formula; case; theory; remark; result
a-GaZnO (Ga:Zn = 2:1); "Ga atom (bonded to 5 O; 3.91 Å from the defect) at an O vacancy holding one H (charge +1; as H on metal; the missing O was bonded to 2 Ga and 2 Zn; nearest metals Ga at 1.7 Å, Ga at 2.2 Å, Zn at 2.5 Å, Zn at 2.5 Å and Zn at 2.9 Å)"; r²SCAN; "such values missed their lab check; a learned potential made the glass"; "C_Q (e²qQ/h) of ⁷¹Ga 28.4 MHz; asymmetry parameter of the nuclear quadrupole interaction 0.32"
a-InGaO (In:Ga = 1:5); "Ga atom (bonded to 4 O; 3.59 Å from the defect) at interstitial H (charge -1; as a hydroxyl; nearest metals Ga at 2.5 Å, Ga at 2.5 Å, Ga at 2.6 Å, Ga at 2.6 Å and Ga at 2.9 Å)"; LAK on r²SCAN geometries; "such values missed their lab check; a learned potential made the glass; metals trap two of the electrons, and in HSE06 such forms are almost never as stable as charge +1; includes a lasting rearrangement of the glass"; C_Q (e²qQ/h) of ⁷¹Ga -19.6 MHz
amorphous 1:4:1 indium-gallium-zinc oxide; Ga atom (bonded to 4 O at 1.81 to 1.89 Å), defect-free, melt-quenched sample 6; r²SCAN; "such values missed their lab check; a learned potential made the glass"; "C_Q (e²qQ/h) of ⁷¹Ga -11.3 MHz; asymmetry parameter of the nuclear quadrupole interaction 0.70"
Ga2O3 in the amorphous state; "Ga atom (bonded to 5 O and 1 H; to 5 O without the defect; 1.90 Å from the defect) at interstitial H (charge -1; as H on metal; nearest metals Ga at 1.6 Å, Ga at 1.9 Å, Ga at 2.9 Å, Ga at 3.0 Å and Ga at 3.4 Å)"; HSE06 on r²SCAN geometries; "such values missed their lab check; a learned potential made the glass; usually not the lowest form at this charge; includes a lasting rearrangement of the glass"; C_Q (e²qQ/h) of ⁷¹Ga -20.8 MHz
a-GaZnO (Ga:Zn = 5:1); "Ga atom (bonded to 4 O; 2.58 Å from the defect) at an O vacancy (charge +2; the missing O was bonded to 3 Ga; nearest metals Ga at 2.1 Å, Ga at 2.6 Å, Ga at 2.7 Å, Ga at 2.9 Å and Ga at 3.8 Å)"; LAK on r²SCAN geometries; "such values missed their lab check; a learned potential made the glass; includes a lasting rearrangement of the glass"; C_Q (e²qQ/h) of ⁷¹Ga -34.7 MHz
a-GaZnO (Ga:Zn = 1:1); "Ga atom (bonded to 4 O; 3.83 Å from the defect) at an O vacancy holding one H (charge +1; as H on metal; the missing O was bonded to 1 Ga and 3 Zn; nearest metals Zn at 1.9 Å, Zn at 1.9 Å, Ga at 2.0 Å, Zn at 2.4 Å and Zn at 3.7 Å)"; r²SCAN; "such values missed their lab check; a learned potential made the glass"; "C_Q (e²qQ/h) of ⁷¹Ga -14.3 MHz; asymmetry parameter of the nuclear quadrupole interaction 0.73"
a-InGaO (In:Ga = 1:2); "Ga atom (bonded to 4 O; 3.74 Å from the defect) at interstitial H (charge +1; as a hydroxyl; nearest metals Ga at 2.5 Å, In at 2.9 Å, In at 2.9 Å, Ga at 3.0 Å and Ga at 3.2 Å)"; r²SCAN; "such values missed their lab check; a learned potential made the glass; the structure isn't a minimum in HSE06"; "C_Q (e²qQ/h) of ⁷¹Ga -12.4 MHz; asymmetry parameter of the nuclear quadrupole interaction 0.47"